Calculations on Rb<sub>2</sub>Pu<sub>2</sub>O<sub>7</sub> in P2<sub>1</sub>/c, #14 with r2SCAN+U yield a Rb 4p orbital occupancy per atom of 5.9, an occupied Rb 4p band centre relative to the VBM of -9.58 eV, a Pu 6d orbital occupancy per atom of 1.6, an occupied Pu 6d band centre relative to the VBM of -3.55 eV, a Pu 5f orbital occupancy per atom of 4.7 and an occupied Pu 5f band centre relative to the VBM of -2.07 eV.
With r2SCAN, we obtain for MgPd<sub>5</sub>Ag<sub>4</sub> in P4/mmm, #123 (remark: metallic, and in good metals electrons carry most of the heat) a K/G of 3.82, a speed of longitudinal sound waves of 4.14 km/s, a transverse elastic wave velocity v<sub>t</sub> of 1.82 km/s, a v<sub>m</sub> of 2.06 km/s, a Debye temperature of 243 K and a κ<sub>min</sub> of 0.68 W m⁻¹ K⁻¹.
Calculations on ordered Hf<sub>0.5</sub>Ti<sub>0.5</sub>Nb in F-43m, #216 with r2SCAN yield an ε<sub>2</sub> at 0.5 eV excluding the intraband (Drude) term of 94, an ε<sub>2</sub> at 0.75 eV excluding the intraband (Drude) term of 43, an ε<sub>2</sub> at 1 eV excluding the intraband (Drude) term of 35, an ε<sub>2</sub> at 1.25 eV excluding the intraband (Drude) term of 31, an ε<sub>2</sub> at 1.5 eV excluding the intraband (Drude) term of 18 and an ε<sub>2</sub> at 2 eV excluding the intraband (Drude) term of 12.
Calculations on La<sub>3</sub>Ag<sub>4</sub>Au<sub>4</sub> in Immm, #71 with r2SCAN yield a lightness (L*) of 79, a color coordinate a* of 1, a b* coordinate in CIELAB colour space of 11 and a CIELAB chroma C* of 11.
With r2SCAN, we obtain for Ta<sub>4</sub>ZnSi in P4/mcc, #124 an average interband ε₂ between 800 and 2500 nm of 30.
With r2SCAN, we obtain for AgAu<sub>6</sub>Sn in P-6m2, #187 a real permittivity ε′ at 633 nm of -18 and an imaginary part of the dielectric constant at a wavelength of 633 nm of 14.
With r2SCAN shifted to the HSE06 gap, we obtain for Y4O4Te3 in Amm2 an a-axis refractive index at 589 nm of 3.26, a b-axis refractive index at 589 nm of 2.73 and a real part of the refractive index for E ∥ c at 589 nm of 2.59.
With r2SCAN+U, we obtain for quadruple perovskite DyCu3Fe4O12 in Im-3 (remark: 4f levels left out; 4f moments left out) a hydrostatic pressure coefficient of the energy gap of -7.2 meV/GPa, a calculated volume deformation potential of the band gap a<sub>V</sub> of 1.54 eV, a calculated V(∂E<sub>g</sub>^dir/∂V) of 1.69 eV, a d ln M/d ln V of 0.14 and a bulk modulus (K) of 212 GPa.
Calculations on Ta<sub>2</sub>Cr<sub>3</sub>Co in R-3m, #166 with r2SCAN yield an ε<sub>2</sub> at 0.5 eV excluding the intraband (Drude) term of 54, an ε<sub>2</sub> at 0.75 eV excluding the intraband (Drude) term of 45, an ε<sub>2</sub> at 1 eV excluding the intraband (Drude) term of 42, an ε<sub>2</sub> at 1.25 eV excluding the intraband (Drude) term of 40, an ε<sub>2</sub> at 1.5 eV excluding the intraband (Drude) term of 42 and an ε<sub>2</sub> at 2 eV excluding the intraband (Drude) term of 38.
Calculations on La3Mg7Pt4 in C2/m with r2SCAN yield a La 5d partial density of states at the Fermi level per eV per La atom of 1.18, a La 4f partial density of states at the Fermi level per eV per La atom of 0.13 and a Pt 5d partial density of states at the Fermi level per eV per Pt atom of 0.17.
Experiment gives C (P63/mmc) a shear modulus of 9.7 GPa (graphite, polycrystal, 298 K, isotropic graphite, extrapolated to zero porosity), a Young's modulus of 1000 GPa (graphite, single crystal, whisker, tensile modulus along whisker axis), a Poisson's ratio of 0.31 (graphite, polycrystal, 298 K, isotropic graphite, extrapolated to zero porosity), a density of 3.52 g/cm³ (hexagonal diamond (lonsdaleite, 2H), theoretical density from lattice constants) and a bulk modulus of 33.8 GPa (graphite, 298 K, X-ray compression). With r2SCAN+rVV10, we obtain for graphite (C) in P6<sub>3</sub>/mmc, #194 a shear modulus G of 121 GPa, a Young's modulus E of 291 GPa, a Poisson's ratio of 0.21, a crystal density of 2.29 g/cm³, a bulk modulus (K) of 38.5 GPa and a Ranganathan–Ostoja-Starzewski anisotropy index of 119.
With r2SCAN, we obtain for Ba<sub>2</sub>SrPt<sub>2</sub> in P4/mbm, #127 a size of the Sr NMR quadrupolar coupling C<sub>Q</sub> of 32.2 MHz and a Sr NQR frequency ν<sub>NQR</sub> (highest line) of 5.37 MHz.